DFT results

* Pd$_3$Ga$_7$ in Im$\bar{3}$m, #229, relaxed using the r2SCAN functional: DFT-HSE06 specific Sharvin conductance, (001) plane 0.451 ×10¹⁵ S/m², specific Sharvin conductance, (110) plane 0.414 ×10¹⁵ S/m², specific Sharvin conductance, (111) plane 0.426 ×10¹⁵ S/m²
* amorphous-phase InGaZnO$_4$, O atom (neighbours Zn at 1.92 Å (which has 4 O), Zn at 2.03 Å (4 O), In at 2.17 Å (6 O), In at 2.23 Å (6 O); 2.58 Å from the defect) at an O vacancy holding one H (charge +1; as H on metal; the missing O was bonded to 1 Ga and 2 Zn; nearest metals Ga at 1.7 Å, Zn at 2.2 Å, Zn at 2.3 Å, Ga at 3.2 Å and Ga at 3.4 Å): HSE06 ΔSCF on r²SCAN geometries (remark: not checked against measurements; a learned potential made the glass; without the cell's charged background, about 0.2 eV higher per unit of positive charge) core-electron binding energy shift ΔCEBE of O 1s from the O mean in the defect-free film -0.09 eV
* gas-phase reaction HfCpCl3 + Si(CH3)(OSiH3)3 → Hf(CH3)CpCl2 + SiCl(OSiH3)3, second reactant: a molecular model of a methyl; surface modeled: a low-k organosilicate: PW6B95-D3(BJ)//ωB97X-D3(BJ) (remark: not checked against measurements) ΔH$_{rxn}$ at 298 K 106.2 kJ mol⁻¹
* gas-phase dissociation SiCl3(OtBu) → SiCl2(OtBu) + Cl: B2GP-PLYP-D3(BJ)//ωB97X-D3(BJ) (remark: not checked against measurements) dissociation energy at 0 K 4.73 eV
* a 3-atom Ir cluster on monolayer MoS2, lowest form found, unreacted with the surface: DFT-PBEsol (remark: the same calculation in r2SCAN+rVV10 missed its lab check; rests on an intact structure that is metastable against reacting with the surface) energy gain per atom on clustering of isolated adatoms (positive if clustering is favourable) 0.98 eV, adatom detachment energy (one atom, final state an isolated adatom) 1.58 eV, E$_f$/atom, referenced to the bulk metal 3.31 eV, per-atom atomisation energy of the adsorbed cluster into gas-phase atoms, leaving the clean slab 5.06 eV
* a-InGaZnO (In:Ga:Zn = 3:1:2), In atom (with a share of the trapped electrons; neighbours O at 2.12, 2.15, 2.27 and 2.39 Å; nearest metal In at 2.96 Å; 1.67 Å from the defect) at an O vacancy (charge 0; the missing O was bonded to 2 In and 1 Ga; nearest metals In at 1.7 Å, In at 1.9 Å, Ga at 2.3 Å, In at 3.3 Å and In at 3.7 Å): DFT-r2SCAN (remark: not checked against measurements; a learned potential made the glass; it may ionize in a larger cell; with the core hole its sign may differ) initial-state In 1s binding energy relative to the average for indium in the defect-free film -0.01 eV, initial-state In 1s core-level binding energy shift relative to the same atom in the defect-free structure 0.23 eV
* bare, unpassivated (110) NiAl, C atom (bonded to 3 H and C) of intact adsorbed EtSH, adsorbed at a surface density of 1.08 × 10¹⁴ per cm²: r²SCAN on r²SCAN+rVV10 geometries Bader charge on C in the ground state 0.04 e
* baddeleyite-type hafnia, titanium interstitial defect, charge +4, atom: Hf with 7 O at 1.96 to 2.38 Å and 1 Ti at 2.62 Å, 2.6 Å from the defect: PBEsol ΔSCF on r²SCAN geometries (remark: such values missed their lab check, which had only other elements; the frozen core may make Hf's shifts 10 to 20% too large) ΔBE(Hf 4f) vs. defect-free bulk 0.90 eV
* non-crystalline Al$_2$O$_3$ with 7.2 surface OH groups per square nanometer, H2 adsorbed on a full inhibitor layer of iodoethane (bound by EtI + H* → C2H5* + HI; 4.5 per nm²), A = 1.11 nm² per cell: r²SCAN+rVV10 (remark: one patch of a glass that a learned potential made; the slab has a lower form) shift in the slab cell's dipole moment caused by adsorption (positive end towards vacuum counted as positive) 0.00 e Å, shift in the adsorption energy due to zero-point vibrations 0.06 eV, harmonic entropy change of adsorption, ΔS$_{ads}$(250 °C, 1 bar) -80 J/(mol K)
* potassium interstitial in amorphous Ta$_2$O$_5$, charge state +1, E$_F$ at midgap, averaged over the lowest-energy site of each cell: HSE06 on r²SCAN geometries (remark: not checked against measurements; a learned potential made the glass) solution energy relative to a free potassium atom -4.05 eV
* CHOH(a) → HCO(a) + H(a) on the Si-terminated (10$\bar{1}$2) face of TaSi$_2$: harmonic transition-state theory on optB88-vdW//rev-vdW-DF2 (remark: the same calculation in rev-vdW-DF2 missed its lab check on barriers; the surface itself rearranges) base-10 logarithm of the forward reaction rate constant in s⁻¹ at 200 °C 9.7, base-10 logarithm of the forward reaction rate constant in s⁻¹ at 300 °C 10.3, base-10 logarithm of the forward reaction rate constant in s⁻¹ at 400 °C 10.7, 300 °C reverse rate constant per site at unit coverages, log10(k/s⁻¹) 4.3
* [Ru(H$_2$O)$_6$]³⁺ + CH$_5$N ⇌ [Ru(CH$_5$N)(H$_2$O)$_5$]³⁺ + H$_2$O in water, ligand, in any protonation state: methylamine: ωB97M-V/SMD//B3LYP-D4 with 12 explicit outer waters (remark: this method missed its lab check; the method's mean absolute error on like measurements is 1.8 log units) log10 of the association constant at 25 °C 10.8, ΔG°_rxn(25 °C) -61.7 kJ mol⁻¹
* Si-H bond breaking by aqueous OH⁻ etchant on silicon (SiH(SiH$_3$)$_2$-H cluster model), 3 additional explicit water molecules, 1 M etchant, associative mechanism: r²SCAN-D4/SMD//B3LYP-D4 (remark: this method missed its lab check; in ωB97M-V/SMD it lies below a neighboring minimum, so is no barrier from that side) ΔG(separated reactants → H-transfer TS3) at 25 °C 44.1 kJ mol⁻¹
* Mo in place of one Si atom 3.1 Å below the Ni-terminated δ-Ni2Si(100) surface, axes b < a < c: RPBE on rescaled rev-vdW-DF2 geometries (remark: the same calculation in rev-vdW-DF2 missed its lab check on pure metals; reference state: metastable, as a structure with a displaced host atom lies lower) segregation energy relative to the equivalent site 3.5 Å below the surface (negative if this site is favored) 0.07 eV
* a-WO$_3$ surface (4.1 OH nm⁻²) representing the native oxide of tungsten, reaction O-H* + MoO2Cl2 → O-MoO2Cl* + HCl at a full inhibitor layer of (dimethylamino)trimethylsilane (bound by SiMe3(NMe2) + H* → SiC3H9* + C2H7N; 2.7 per nm²), 1.46 nm² slab cell, gas phase at 10 Pa: transition-state theory on rev-vdW-DF2//r²SCAN+rVV10 (remark: not checked against measurements; from a constrained structure, not a true saddle; one patch of a glass that a learned potential made; the products lie above the transition state; with estimated vibrations) log10 of the net rate per site in s⁻¹ at 250 °C, ignoring competing reactions -13.2, log10 of the net rate per site in s⁻¹ at 400 °C, ignoring competing reactions -10.0, log10 of the net rate per site in s⁻¹ at 550 °C, ignoring competing reactions -8.2
* HCO* dissociation to CO* + H* at the (111) surface of nickel: harmonic transition-state theory on RPBE//rev-vdW-DF2 base-10 logarithm of the forward reaction rate constant in s⁻¹ at 200 °C 11.2, base-10 logarithm of the forward reaction rate constant in s⁻¹ at 300 °C 11.6, base-10 logarithm of the forward reaction rate constant in s⁻¹ at 400 °C 11.8, 300 °C reverse rate constant per site at unit coverages, log10(k/s⁻¹) -0.9
* reaction Ta(N(CH3)2)2N* → Ta(N(CH3)2)2* + N* on N-terminated ε-TaN(10-11): rev-vdW-DF2 (remark: the saddle has no imaginary mode on a rigid slab) length of the breaking Ta-N bond in the transition state 3.38 Å, transition-state net Bader charge of the adsorbate -0.63 e, change in forward activation energy on including zero-point energy -0.05 eV
* Os–Pt pair (neutral atoms, isolated), lowest-energy state found, separate α and β spatial orbitals: scalar-relativistic r²SCAN spin-squared expectation value ⟨S²⟩ at 1.6 Å 0.00, spin-squared expectation value ⟨S²⟩ at 1.8 Å 6.03, spin-squared expectation value ⟨S²⟩ at 2 Å 6.04, spin-squared expectation value ⟨S²⟩ at 2.2 Å 6.04
* C$_2$H$_4$* dissociation to CH$_2$CH* + H* at the (0001) surface of cobalt: r²SCAN+rVV10//rev-vdW-DF2 (remark: the same calculation in rev-vdW-DF2 missed its lab check) E$_{TS}$ − E$_{IS}$, with the adsorbed reactant as initial state 0.65 eV, E$_a$,app (from the gas-phase reactant) -0.68 eV
* SiI$_3$CH$_2$CHCH$_2$* on Co/Si-terminated CoSi(100): r²SCAN+rVV10//rev-vdW-DF2 (remark: the same calculation in rev-vdW-DF2 missed its lab check; the slab's lower magnetic state isn't used) adsorption energy E$_{ads}$ (negative = bound) -2.66 eV, E$_f$ (vs. CH$_4$(g), SiH$_4$(g), HI(g), H$_2$(g)) -1.58 eV
* α-quartz silicon dioxide in P3$_2$21, #154, pair made of a hafnium dopant on a silicon site and a hydrogen interstitial defect, spin magnetic moments of 1 and 0 μB in charge states 0 and -1, respectively, metastable in charge state 0: HISS (remark: one charge is never the lowest (negative U); this method missed its lab check) transition level ε(0/1-) measured from the VBM 4.74 eV, transition level ε(0/1-) measured down from the CBM 4.24 eV
* gaseous ZrCpH⁻, quartet, anion of: (cyclopentadienyl)hydridozirconium: ωB97X-D3(BJ) (remark: a ground state's spin is unsure) Hirshfeld charge on Zr -0.10 e, q$_{Hirshfeld}$(Cp) -0.60 e, partial charge (Hirshfeld) of the lone H on central Zr -0.30 e, Hirshfeld spin density on Zr 2.35, Hirshfeld spin density on the cyclopentadienyl ligand 0.63, integrated spin density on the monoatomic H ligand of the central Zr (Hirshfeld partitioning) 0.02
* a shorted capacitor of tetragonal (P4mm) PbZr0.5Ti0.5O3 (001) between Al(001) electrodes, 17 cation planes thick, ending in PbO, ordered alloy, fcc Al strained to fit the film, abrupt single-domain model: HSE06 band edges on the r²SCAN+rVV10 line-up (remark: this method missed its lab check; an electrode reconstructed) electron barrier Φ$_e$ at the interface with negative bound polarization charge 1.43 eV, E$_C$ − E$_F$ at the interface that the polarisation points towards 0.72 eV, hole SBH at the interface on the tail side of the polarization vector 2.11 eV, hole barrier height for polarization directed toward the interface 2.82 eV
* gas-phase reaction MoF$_6$⁻ → MoF$_5$⁻ + F: ωB97M-V//ωB97X-D3(BJ) (remark: not checked against measurements) dissociation energy D_0 4.44 eV